gas-phase dissociative electron attachment e⁻ + RhCp(CO) → Rh(CO)⁻ + Cp by PBE0-D3(BJ)//ωB97X-D3(BJ) (remark: not checked against measurements; a ground state's spin is unsure) → thermochemical threshold Eth(0 K) 1.73 eV
gas-phase dissociative ionization e⁻ + MoCp(OH)2 → Mo(OH)2⁺ + Cp + 2 e⁻ by r2SCAN-D4//ωB97X-D3(BJ) (remark: not checked against measurements; a ground state's spin is unsure) → thermochemical threshold Eth(0 K) 10.33 eV
gas-phase dissociative ionization e⁻ + B(SMe)3 → B(SMe)2 + SMe⁺ + 2 e⁻ by B2GP-PLYP-D3(BJ)//ωB97X-D3(BJ) (remark: not checked against measurements) → thermochemical threshold Eth(0 K) 13.32 eV
gas-phase dissociative ionization e⁻ + InMe(NEt2) → In(NEt2) + CH3⁺ + 2 e⁻ by r2SCAN-D4//ωB97X-D3(BJ) (remark: not checked against measurements) → thermochemical threshold Eth(0 K) 10.85 eV
gas-phase ion-pair formation e⁻ + AlH2(OtBu) → AlH2⁻ + OtBu⁺ (rearranged) + e⁻ by ωB97M-V//ωB97X-D3(BJ) (remark: not checked against measurements) → thermochemical threshold Eth(0 K) 9.78 eV
the gas-phase ion-pair formation e⁻ + SiF(OSiH3) → SiF⁺ + SiH3O⁻ + e⁻ by B2GP-PLYP-D3(BJ)//ωB97X-D3(BJ) (remark: not checked against measurements) → thermochemical threshold Eth(0 K) 9.85 eV
dissociative ionization of gaseous IrBr4 into IrBr3 + Br⁺ + 2 e⁻ by electron impact by ωB97M-V//ωB97X-D3(BJ) (remark: not checked against measurements; a ground state's spin is unsure) → thermochemical threshold Eth(0 K) 13.38 eV
gas-phase dissociative electron attachment e⁻ + AlMe(OH)2 → AlMe(OH)⁻ + OH by PBE0-D3(BJ)//ωB97X-D3(BJ) (remark: not checked against measurements) → thermochemical threshold Eth(0 K) 4.35 eV
the gas-phase dissociative electron attachment e⁻ + SiMe2(OH)2 → SiMe(OH)2⁻ + CH3 by PBE0-D3(BJ)//ωB97X-D3(BJ) (remark: not checked against measurements) → thermochemical threshold Eth(0 K) 2.98 eV
reaction Si2H3(g) + e⁻ → SiH2⁺(g) + SiH(g) + 2e⁻, parent molecule: disilenyl radical by r2SCAN-D4//ωB97X-D3(BJ) (remark: not checked against measurements) → thermochemical threshold Eth(0 K) 11.66 eV
SiCl + I⁻ channel of DEA to gaseous SiClI by CCSD(T)//ωB97X-D3(BJ) (remark: not checked against measurements) → thermochemical threshold Eth(0 K) -0.08 eV
the gas-phase ion-pair formation e⁻ + GaH3(NCMe) → GaH2(NCMe)⁺ + H⁻ + e⁻, NCMe: acetonitrile by r2SCAN-D4//ωB97X-D3(BJ) (remark: not checked against measurements) → thermochemical threshold Eth(0 K) 8.13 eV
dissociative ionization of gaseous BiH3 into BiH2 + H⁺ + 2 e⁻ by electron impact by B2GP-PLYP-D3(BJ)//ωB97X-D3(BJ) (remark: not checked against measurements) → thermochemical threshold Eth(0 K) 15.96 eV
the gas-phase dissociative ionization e⁻ + FeO2 → FeO + O⁺ + 2 e⁻ by r2SCAN-D4//ωB97X-D3(BJ) (remark: not checked against measurements; a ground state's spin is unsure) → thermochemical threshold Eth(0 K) 18.29 eV
the gas-phase dissociative ionization e⁻ + RuI(CO) → Ru(CO) + I⁺ + 2 e⁻ by r2SCAN-D4//ωB97X-D3(BJ) (remark: not checked against measurements; includes a large, rough spin-orbit shift; a ground state's spin is unsure) → thermochemical threshold Eth(0 K) 12.86 eV
SiFBr + I⁻ channel of DEA to gaseous SiFBrI by PBE0-D3(BJ)//ωB97X-D3(BJ) (remark: not checked against measurements) → thermochemical threshold Eth(0 K) -1.42 eV
gas-phase ion-pair formation e⁻ + Ga(iPr)2 → Ga(iPr)⁺ + iPr⁻ + e⁻ by B2GP-PLYP-D3(BJ)//ωB97X-D3(BJ) (remark: not checked against measurements) → thermochemical threshold Eth(0 K) 8.44 eV
dissociative ionization of gas-phase BHCl2 by electron impact to give BCl2⁺ + H + 2e⁻ by PBE0-D3(BJ)//ωB97X-D3(BJ) (remark: not checked against measurements) → thermochemical threshold Eth(0 K) 11.71 eV
the gas-phase dissociative ionization e⁻ + WHF2 → WF2 + H⁺ + 2 e⁻ by B2GP-PLYP-D3(BJ)//ωB97X-D3(BJ) (remark: not checked against measurements; a ground state's spin is unsure) → thermochemical threshold Eth(0 K) 16.01 eV
gas-phase dissociative electron attachment e⁻ + Ru(EtCp)Me(CO) → Ru(EtCp)Me⁻ + CO by PBE0-D3(BJ)//ωB97X-D3(BJ) (remark: not checked against measurements; a ground state's spin is unsure) → thermochemical threshold Eth(0 K) 1.75 eV
gas-phase dissociative electron attachment e⁻ + tBuI → tBu + I⁻, parent molecule: tert-butyl iodide by ωB97M-V//ωB97X-D3(BJ) (remark: not checked against measurements) → thermochemical threshold Eth(0 K) -0.71 eV
SiI + Br⁻ channel of DEA to gaseous SiBrI by ωB97M-V//ωB97X-D3(BJ) (remark: not checked against measurements) → thermochemical threshold Eth(0 K) 0.39 eV
CrF + F⁻ channel of DEA to gaseous CrF2 by ωB97M-V//ωB97X-D3(BJ) (remark: not checked against measurements) → thermochemical threshold Eth(0 K) 1.79 eV
dissociative ionization of gaseous GeClBr3 into GeClBr2 + Br⁺ + 2 e⁻ by electron impact by PBE0-D3(BJ)//ωB97X-D3(BJ) (remark: not checked against measurements) → thermochemical threshold Eth(0 K) 14.81 eV
the gas-phase dissociative electron attachment e⁻ + ZrF4(NCMe) → ZrF3(NCMe)⁻ (rearranged) + F, NCMe: acetonitrile by r2SCAN-D4//ωB97X-D3(BJ) (remark: not checked against measurements) → thermochemical threshold Eth(0 K) 4.18 eV
dissociative ionization of gaseous RuF2Cl into RuFCl + F⁺ + 2 e⁻ by electron impact by CCSD(T)//ωB97X-D3(BJ) (remark: not checked against measurements) → thermochemical threshold Eth(0 K) 20.65 eV
ion-pair production in the gas phase (e + CHBr2 → CHBr⁺ + Br⁻ + e) by ωB97M-V//ωB97X-D3(BJ) (remark: not checked against measurements) → thermochemical threshold Eth(0 K) 8.67 eV
the gas-phase dissociative electron attachment e⁻ + AlClBr → AlBr + Cl⁻ by B2GP-PLYP-D3(BJ)//ωB97X-D3(BJ) (remark: not checked against measurements) → thermochemical threshold Eth(0 K) -0.50 eV
gas-phase dissociative ionization e⁻ + n-C3F7I → CF2ICF2⁺ + CF3 + 2 e⁻, parent molecule: heptafluoro-1-iodopropane by r2SCAN-D4//ωB97X-D3(BJ) → thermochemical threshold Eth(0 K) 11.91 eV
dissociative ionization of gaseous GeCl2I2 into GeClI2 + Cl⁺ + 2 e⁻ by electron impact by CCSD(T)//ωB97X-D3(BJ) (remark: not checked against measurements) → thermochemical threshold Eth(0 K) 16.50 eV
the gas-phase dissociative electron attachment e⁻ + Ta(NtBu)(NH2) → Ta(NH2)⁻ + NtBu by r2SCAN-D4//ωB97X-D3(BJ) (remark: not checked against measurements) → thermochemical threshold Eth(0 K) 5.54 eV
the gas-phase dissociative ionization e⁻ + PbOCl2 → PbCl2⁺ + O + 2 e⁻ by ωB97M-V//ωB97X-D3(BJ) (remark: not checked against measurements) → thermochemical threshold Eth(0 K) 10.81 eV